DFT results

According to r²SCAN with semicore states, an O atom (bonded to 2 In and 1 Zn at 1.90 to 2.13 Å) in a-InGaZnO4 (cooling rate 3 K/ps) (melt-quench model no. 1, without defects) (remark: such values missed their lab check; a learned potential made the glass) has a ¹⁷O QCC (C_Q) of 6.13 MHz.

According to transition-state theory on optB88-vdW//r²SCAN+rVV10 (no better than guessing on published processes), the initial uptake of bis(ethylcyclopentadienyl)ruthenium after the inhibitor butanal (100 Pa; a layer with a one-molecule gap in each cell wherever it stays) on bare Ru(0001) surface relative to amorphous HfO2 with 6.7 OH nm⁻² (precursor pressure of 10 Pa) (remark: r2SCAN+rVV10 missed its lab check on sticking probabilities; first steps on ideal surfaces, not a film's selectivity; one patch of a glass that a learned potential made; this approach missed its lab check on selectivity; uptake on HfO2 is rough; uptake on Ru(0001) may be too high) has a decadic logarithm of the uptake rate ratio r(Ru(0001))/r(HfO2) at 350 °C of 9.3.